Computed values

Within DFT-r2SCAN, PdPtAgSb (F-43m) (remark: metallic, and in good metals electrons carry most of the heat) is found to have a Pugh's ductility index (B/G) of 6.36, a longitudinal elastic wave velocity (vl) of 3.73 km/s, a transverse sound velocity of 1.34 km/s, a mean acoustic wave velocity of 1.53 km/s, a θD of 176 K and a κph,min of 0.53 W/m·K. Within r²SCAN+U, Ca2NiTe4O10Cl2 (P-1) is found to have a Pugh's ductility index (B/G) of 2.05, a longitudinal elastic wave velocity (vl) of 4.21 km/s, a transverse sound velocity of 2.29 km/s, a mean acoustic wave velocity of 2.55 km/s, a θD of 298 K and a κph,min of 0.75 W/m·K. Within DFT-r2SCAN, CrMnIr6 (P-6m2) (remark: metallic, and in good metals electrons carry most of the heat) is found to have a Pugh's ductility index (B/G) of 1.89, a longitudinal elastic wave velocity (vl) of 5.13 km/s, a transverse sound velocity of 2.86 km/s, a mean acoustic wave velocity of 3.18 km/s, a θD of 395 K and a κph,min of 1.1 W/m·K. Within DFT-r2SCAN, NiIr3 (Pmmm) (remark: metallic, and in good metals electrons carry most of the heat) is found to have a Pugh's ductility index (B/G) of 1.80, a longitudinal elastic wave velocity (vl) of 5.40 km/s, a transverse sound velocity of 3.05 km/s, a mean acoustic wave velocity of 3.39 km/s, a θD of 425 K and a κph,min of 1.1 W/m·K. La2Ag4ZnAl3 (P-4m2) was studied in DFT-r2SCAN (remark: metallic, and in good metals electrons carry most of the heat), where its Pugh's ductility index (B/G) equals 3.43, its longitudinal elastic wave velocity (vl) equals 4.09 km/s, its transverse sound velocity equals 1.88 km/s, its mean acoustic wave velocity equals 2.11 km/s, its θD equals 227 K and its κph,min equals 0.57 W/m·K. MgRh6Ir (Fm-3m) was studied in DFT-r2SCAN (remark: metallic, and in good metals electrons carry most of the heat), where its Pugh's ductility index (B/G) equals 1.79, its longitudinal elastic wave velocity (vl) equals 5.99 km/s, its transverse sound velocity equals 3.39 km/s, its mean acoustic wave velocity equals 3.77 km/s, its θD equals 467 K and its κph,min equals 1.2 W/m·K. Sc4BiSb2As (P2/m) was studied in DFT-r2SCAN (remark: metallic, and in good metals electrons carry most of the heat), where its Pugh's ductility index (B/G) equals 1.69, its longitudinal elastic wave velocity (vl) equals 4.67 km/s, its transverse sound velocity equals 2.69 km/s, its mean acoustic wave velocity equals 2.98 km/s, its θD equals 305 K and its κph,min equals 0.66 W/m·K. C10H18CaO5 (P-1) was studied in r²SCAN+rVV10, where its Pugh's ductility index (B/G) equals 2.40, its longitudinal elastic wave velocity (vl) equals 4.95 km/s, its transverse sound velocity equals 2.56 km/s, its mean acoustic wave velocity equals 2.87 km/s, its θD equals 419 K and its κph,min equals 1.3 W/m·K. BaGaB4O8(OH)·H2O (P-1) was studied in DFT-r2SCAN, where its Pugh's ductility index (B/G) equals 2.49, its longitudinal elastic wave velocity (vl) equals 5.27 km/s, its transverse sound velocity equals 2.69 km/s, its mean acoustic wave velocity equals 3.02 km/s, its θD equals 407 K and its κph,min equals 1.2 W/m·K. Within r²SCAN+rVV10, HgCdTe2 (Cm) is found to have a Pugh's ductility index (B/G) of 3.30, a longitudinal elastic wave velocity (vl) of 2.97 km/s, a transverse sound velocity of 1.38 km/s, a mean acoustic wave velocity of 1.55 km/s, a θD of 142 K and a κph,min of 0.30 W/m·K. Within DFT-r2SCAN, Mg2ZrTiN4 (P2/m) is found to have a Pugh's ductility index (B/G) of 1.35, a longitudinal elastic wave velocity (vl) of 9.19 km/s, a transverse sound velocity of 5.61 km/s, a mean acoustic wave velocity of 6.20 km/s, a θD of 839 K and a κph,min of 2.3 W/m·K. Within DFT-r2SCAN, UVB4 (Pbam) (remark: metallic, and in good metals electrons carry most of the heat) is found to have a Pugh's ductility index (B/G) of 1.06, a longitudinal elastic wave velocity (vl) of 7.44 km/s, a transverse sound velocity of 4.81 km/s, a mean acoustic wave velocity of 5.28 km/s, a θD of 728 K and a κph,min of 2.0 W/m·K. Within DFT-r2SCAN, Mg2TaN3 (Cmc2_1) is found to have a Pugh's ductility index (B/G) of 2.26, a longitudinal elastic wave velocity (vl) of 6.02 km/s, a transverse sound velocity of 3.17 km/s, a mean acoustic wave velocity of 3.55 km/s, a θD of 447 K and a κph,min of 1.2 W/m·K. Within DFT-r2SCAN, Sr7La (Fm-3m) (remark: metallic, and in good metals electrons carry most of the heat) is found to have a Pugh's ductility index (B/G) of 1.65, a longitudinal elastic wave velocity (vl) of 2.92 km/s, a transverse sound velocity of 1.69 km/s, a mean acoustic wave velocity of 1.88 km/s, a θD of 147 K and a κph,min of 0.24 W/m·K. Within r²SCAN+U, CaAg3Ni4O12 (Im-3) (remark: metallic, and in good metals electrons carry most of the heat) is found to have a Pugh's ductility index (B/G) of 1.98, a longitudinal elastic wave velocity (vl) of 6.75 km/s, a transverse sound velocity of 3.71 km/s, a mean acoustic wave velocity of 4.13 km/s, a θD of 572 K and a κph,min of 1.7 W/m·K. Within DFT-r2SCAN, SnV2O6 (P-31m) (remark: metallic, and in good metals electrons carry most of the heat) is found to have a Pugh's ductility index (B/G) of 1.98, a longitudinal elastic wave velocity (vl) of 8.18 km/s, a transverse sound velocity of 4.49 km/s, a mean acoustic wave velocity of 5.01 km/s, a θD of 683 K and a κph,min of 2.0 W/m·K. BaTi2Nb2O6 (P4/mmm) was studied in r²SCAN+U (remark: metallic, and in good metals electrons carry most of the heat), where its Pugh's ductility index (B/G) equals 1.83, its longitudinal elastic wave velocity (vl) equals 7.38 km/s, its transverse sound velocity equals 4.15 km/s, its mean acoustic wave velocity equals 4.62 km/s, its θD equals 591 K and its κph,min equals 1.6 W/m·K. Ba3P2O (Pbam) was studied in r²SCAN+rVV10, where its Pugh's ductility index (B/G) equals 1.91, its longitudinal elastic wave velocity (vl) equals 3.86 km/s, its transverse sound velocity equals 2.15 km/s, its mean acoustic wave velocity equals 2.39 km/s, its θD equals 239 K and its κph,min equals 0.51 W/m·K. Within DFT-r2SCAN, Sc3Cu4Zn2 (C2/m) (remark: metallic, and in good metals electrons carry most of the heat) is found to have a Pugh's ductility index (B/G) of 3.51, a longitudinal elastic wave velocity (vl) of 4.65 km/s, a transverse sound velocity of 2.11 km/s, a mean acoustic wave velocity of 2.38 km/s, a θD of 282 K and a κph,min of 0.78 W/m·K. Bi2MgSe4 (Fd-3m) was studied in r²SCAN+rVV10, where its Pugh's ductility index (B/G) equals 3.53, its longitudinal elastic wave velocity (vl) equals 3.48 km/s, its transverse sound velocity equals 1.58 km/s, its mean acoustic wave velocity equals 1.78 km/s, its θD equals 172 K and its κph,min equals 0.39 W/m·K. Within r²SCAN+rVV10, BaMgBiH (P3m1) is found to have a Pugh's ductility index (B/G) of 1.40, a longitudinal elastic wave velocity (vl) of 3.40 km/s, a transverse sound velocity of 2.06 km/s, a mean acoustic wave velocity of 2.27 km/s, a θD of 227 K and a κph,min of 0.47 W/m·K. Within r²SCAN+U, denningite-type CuMnTe4O10 is found to have a Pugh's ductility index (B/G) of 1.85, a longitudinal elastic wave velocity (vl) of 4.20 km/s, a transverse sound velocity of 2.35 km/s, a mean acoustic wave velocity of 2.62 km/s, a θD of 313 K and a κph,min of 0.80 W/m·K. SrRhZnSi2 (I-4m2) was studied in DFT-r2SCAN (remark: metallic, and in good metals electrons carry most of the heat), where its Pugh's ductility index (B/G) equals 1.87, its longitudinal elastic wave velocity (vl) equals 5.38 km/s, its transverse sound velocity equals 3.00 km/s, its mean acoustic wave velocity equals 3.34 km/s, its θD equals 380 K and its κph,min equals 0.92 W/m·K. Within DFT-r2SCAN, Y2RhAs (Amm2) (remark: metallic, and in good metals electrons carry most of the heat) is found to have a Pugh's ductility index (B/G) of 2.07, a longitudinal elastic wave velocity (vl) of 4.92 km/s, a transverse sound velocity of 2.67 km/s, a mean acoustic wave velocity of 2.98 km/s, a θD of 317 K and a κph,min of 0.73 W/m·K. Co2GaSe4 (Fd-3m) was studied in DFT-r2SCAN (remark: metallic, and in good metals electrons carry most of the heat), where its Pugh's ductility index (B/G) equals 2.29, its longitudinal elastic wave velocity (vl) equals 4.74 km/s, its transverse sound velocity equals 2.49 km/s, its mean acoustic wave velocity equals 2.78 km/s, its θD equals 311 K and its κph,min equals 0.76 W/m·K. Within DFT-r2SCAN, Ti45Se16 (C2/m) (remark: metallic, and in good metals electrons carry most of the heat) is found to have a Pugh's ductility index (B/G) of 1.84, a longitudinal elastic wave velocity (vl) of 6.26 km/s, a transverse sound velocity of 3.52 km/s, a mean acoustic wave velocity of 3.91 km/s, a θD of 458 K and a κph,min of 1.1 W/m·K. niobium hemicarbide (Pbcn) was studied in DFT-r2SCAN (remark: metallic, and in good metals electrons carry most of the heat), where its Pugh's ductility index (B/G) equals 2.10, its longitudinal elastic wave velocity (vl) equals 7.22 km/s, its transverse sound velocity equals 3.89 km/s, its mean acoustic wave velocity equals 4.35 km/s, its θD equals 536 K and its κph,min equals 1.4 W/m·K. Experiment gives Nb2C (phase not stated) a Debye temperature of 411 K. Within DFT-r2SCAN, ZrTiGa (P4/nmm) (remark: metallic, and in good metals electrons carry most of the heat) is found to have a Pugh's ductility index (B/G) of 1.76, a longitudinal elastic wave velocity (vl) of 5.81 km/s, a transverse sound velocity of 3.31 km/s, a mean acoustic wave velocity of 3.68 km/s, a θD of 412 K and a κph,min of 0.98 W/m·K. Within DFT-r2SCAN, Sm2Ti2O5S2 (I4/mmm) is found to have a Pugh's ductility index (B/G) of 2.13, a longitudinal elastic wave velocity (vl) of 6.54 km/s, a transverse sound velocity of 3.51 km/s, a mean acoustic wave velocity of 3.92 km/s, a θD of 470 K and a κph,min of 1.2 W/m·K. Within r²SCAN+rVV10, Ca4LaSe5 (I4/mmm) (remark: metallic, and in good metals electrons carry most of the heat) is found to have a Pugh's ductility index (B/G) of 1.56, a longitudinal elastic wave velocity (vl) of 4.97 km/s, a transverse sound velocity of 2.92 km/s, a mean acoustic wave velocity of 3.24 km/s, a θD of 324 K and a κph,min of 0.68 W/m·K. Within DFT-r2SCAN, vanadium digermanide (Fddd) (remark: metallic, and in good metals electrons carry most of the heat) is found to have a Pugh's ductility index (B/G) of 2.00, a longitudinal elastic wave velocity (vl) of 5.57 km/s, a transverse sound velocity of 3.05 km/s, a mean acoustic wave velocity of 3.40 km/s, a θD of 404 K and a κph,min of 1.0 W/m·K. Sr-celsian (strontium aluminosilicate) (C2/c) was studied in DFT-r2SCAN, where its Pugh's ductility index (B/G) equals 2.89, its longitudinal elastic wave velocity (vl) equals 6.60 km/s, its transverse sound velocity equals 3.21 km/s, its mean acoustic wave velocity equals 3.60 km/s, its θD equals 450 K and its κph,min equals 1.3 W/m·K.